According to PBEsol+DMFT, Fe₃Co₃Pd₂ [P4mm] (at 3 GPa) has a largest lasting moment of a d shell in the paramagnet of 2.586 μB and a largest instantaneous moment of a d shell of 2.801 μB.
At the r2SCAN+D3(BJ) level, SnS₂O₆ [P3̄m1] (remark: doubtful: two programs disagree under rev-vdW-DF2) shows a hole mass (harmonic mean over directions) of 4.285 m_e.
According to PET-OMat-S (machine-learned potential), FeCo₂PtNi₄ [Pmmm] has a bulk modulus of 190 GPa.
According to HSE06, Sr₂PtAuGa₁₂ [I4/mmm] ((100) plane strained biaxially by +3%) has a density of states within about 0.4 eV of the Fermi level of 0.256 states/eV per atom, an energy relative to the unstrained cell of 12.61 meV/atom and a mean in-plane stress, positive in tension of 3.245 GPa.
According to HSE06, Pd₂Bi [Cmc2₁] has a volume of 18.8 Å³ per atom.
At the PBEsol level, ZrNbGaC [P-6m2] (remark: without LO-TO splitting) shows a top optical phonon of 615 cm⁻¹.
As measured, MgSiO3 (enstatite (orthorhombic)) has a refractive index of 1.65 (at 589 nm, single value). According to r2SCAN, magnesium metasilicate post-perovskite [Cmcm] has a reflectance at 589 nm of 7.615 %, a refractive index at 589 nm of 1.762, an extinction coefficient at 589 nm of 0.000, a refractive index at 193 nm of 1.971 and an extinction coefficient at 193 nm of 0.051.
According to r2SCAN, Ge₆SSeTe₄ [P3̄m1] has an energy of formation of -0.02 eV per atom.